With DFT (r2SCAN), we obtain for Li3S2 (P21/c) (gap: HSE06, wavelength: 330, thickness: 500) a calculated Kane energy EP of the lowest direct interband transition of 0.04 eV. Calculations on KBrCl4 (I4/mcm) with r2SCAN+rVV10 yield a calculated Kane energy EP of the lowest direct interband transition of 0.00 eV. Calculations on RbGeBr3 (R3m) with r2SCAN+rVV10 yield a calculated Kane energy EP of the lowest direct interband transition of 3.52 eV. Calculations on K2NiP2 (Cmcm) with DFT (r2SCAN) yield a calculated Kane energy EP of the lowest direct interband transition of 0.00 eV and a calculated absorption onset relative to the band gap of 0.33 eV. Calculations on NaNbO2 (P6_3/mmc) with DFT (r2SCAN) yield a calculated Kane energy EP of the lowest direct interband transition of 2.77 eV. With r2SCAN+rVV10, we obtain for Rb2Pt3S4 (Fmmm) a calculated Kane energy EP of the lowest direct interband transition of 0.50 eV. With DFT (r2SCAN), we obtain for NbOCl2 (Pmn2_1) (gap: HSE06, wavelength: 589, thickness: 500) a calculated Kane energy EP of the lowest direct interband transition of 0.01 eV. With DFT (r2SCAN), we obtain for Sn2NBr (C2/c) a calculated Kane energy EP of the lowest direct interband transition of 0.09 eV and a calculated absorption onset relative to the band gap of 1.08 eV. Calculations on Mg5TaO3N3 (Cm) (gap: HSE06, wavelength: 1550, thickness: 500) with r2SCAN+rVV10 yield a calculated Kane energy EP of the lowest direct interband transition of 1.49 eV. Calculations on Sr3NbAs3O (Pnma) with r2SCAN+rVV10 yield a calculated Kane energy EP of the lowest direct interband transition of 0.15 eV. With DFT (r2SCAN), we obtain for NaGe2N3 (Imm2) (gap: HSE06, wavelength: 589, thickness: 500) a calculated Kane energy EP of the lowest direct interband transition of 1.25 eV. Calculations on rock-salt SrTe with DFT (r2SCAN) yield a calculated Kane energy EP of the lowest direct interband transition of 4.77 eV. Calculations on Si3H (P-3m1) with r2SCAN+D3 yield a calculated Kane energy EP of the lowest direct interband transition of 0.05 eV. Calculations on Ba2HfSbO6 (R3m) with DFT (r2SCAN) yield a calculated Kane energy EP of the lowest direct interband transition of 1.34 eV. Calculations on Na2LiSb (P6_3/mmc) (gap: HSE06, wavelength: 760, thickness: 500) with DFT (r2SCAN) yield a calculated Kane energy EP of the lowest direct interband transition of 3.87 eV. With DFT (r2SCAN), we obtain for ordered GeTe0.5Se0.5 (P6_3mc) a calculated Kane energy EP of the lowest direct interband transition of 0.85 eV.